Computed values

| Formula | Symmetry | Functional | Remark | Result |
|---|---|---|---|---|
| Co3CuTaV | R3m | r2SCAN | doubtful: the cells may be in different spin or electronic states, so their differences needn't come from the stated change | cell volume per atom 12.0 Å³/atom |
| Cd3HgSe4 | Pmm2 | LDA | doubtful: it includes the strain energy of another functional's geometry | formation energy -0.37 eV atom⁻¹ |
| Al4AsSb3 | I-42m | PBEsol | - | formation energy -0.19 eV atom⁻¹ |
| C14H14N4Se6 | P-1 | r2SCAN+D3(BJ) | - | cell volume per atom 11.1 Å³/atom |